r2SCAN+rVV10 predicts that Li2ZnGeSe4 (Pc) has a magnetic moment of 0.00 μB per atom.